First-principles data

r²SCAN+rVV10 with HSE06 band edges run on orthorhombic CaAg(111)/rhombohedral InGaZnO4(11-20) stack (remark: this method failed a lab check: a barrier's change between two metals on one substrate) finished: barrier height ΦBn = -0.05 eV, barrier height ΦBp = 3.04 eV
r²SCAN with HSE06 band edges run on RhTe on ZnTe(001) (remark: this method failed its lab check) finished: barrier height ΦBn = 1.85 eV, barrier height ΦBp = 0.11 eV
r²SCAN with hybrid band edges run on GaN with a Ga0.7Ti0.3O1.65 overlayer (remark: a learned potential made the glass; this method failed a lab check: barrier for electrons) finished: conduction-band offset (insulator minus the semiconductor) = 0.916 eV
r²SCAN+rVV10 with HSE06 band edges run on cubic LaSn3(100)/cubic Cu3TaS4(100) stack (remark: this method failed a lab check: a barrier's change between two metals on one substrate) finished: barrier height ΦBn = 0.62 eV, barrier height ΦBp = 2.22 eV
HSE06 run on S_Ge substitutional impurity at the TiGe2(010)∥Ge(001) interface, impurity sheet density 1.24×10¹⁴ cm⁻² (remark: an idealized interface; the same calculation in r2SCAN failed its lab check) finished: electron SBH = 0.60 eV, p-type Schottky barrier height = 0.15 eV
r²SCAN+rVV10 with HSE06 band edges run on Fd-3m LaPt2(111) on P212121 ZnO2H2(010) (remark: this method failed a lab check: a barrier's change between two metals on one substrate) finished: barrier height ΦBn = 0.25 eV, barrier height ΦBp = 4.67 eV
r²SCAN+rVV10 with HSE06 band edges run on fcc Th(111)/fluorite CaF2(111) stack (remark: this method failed a lab check: a barrier's change between two metals on one substrate) finished: barrier height ΦBn = 2.48 eV, barrier height ΦBp = 7.01 eV
r²SCAN with HSE06 band edges run on Pt in contact with F-terminated diamond(110) (remark: this method failed its lab check) finished: barrier height ΦBn = 2.08 eV, barrier height ΦBp = 3.22 eV
r²SCAN with HSE06 band edges run on TiAl3 in contact with 6H-SiC(0001) (remark: this method failed its lab check) finished: barrier height ΦBn = 1.28 eV, barrier height ΦBp = 1.63 eV
HSE06 run on C54-TiSi2(010) contact on Si(001) with Ga_Si at the interface, impurity sheet density 1.35×10¹⁴ cm⁻² (remark: an idealized interface; the same calculation in r2SCAN failed its lab check) finished: electron SBH = 0.42 eV, p-type Schottky barrier height = 0.73 eV
r²SCAN with HSE06 band edges run on Ti2N in contact with 6H-SiC(000-1) (remark: this method failed its lab check) finished: barrier height ΦBn = 1.23 eV, barrier height ΦBp = 1.68 eV
r²SCAN+rVV10 with HSE06 band edges run on Rh(001) deposited on thortveitite-structured Y2Si2O7(111) finished: barrier height ΦBn = 2.75 eV
r²SCAN with HSE06 band edges run on ScGe in contact with AlN(10-10) (remark: this method failed its lab check) finished: barrier height ΦBn = 2.35 eV, barrier height ΦBp = 3.26 eV
r²SCAN with HSE06 band edges run on ScIn3 in contact with AlGaN2(000-1) (remark: this method failed its lab check) finished: barrier height ΦBn = 1.39 eV, barrier height ΦBp = 2.79 eV
r²SCAN+rVV10 with HSE06 band edges run on P4/mmm MnPd(110) on R-3m GaGeTe(0001) (remark: this method failed a lab check: a barrier's change between two metals on one substrate) finished: barrier height ΦBn = 0.33 eV, barrier height ΦBp = 0.47 eV
r²SCAN with HSE06 band edges run on CaAg in contact with AlGaN2(000-1) (remark: this method failed its lab check) finished: barrier height ΦBn = 1.92 eV, barrier height ΦBp = 2.26 eV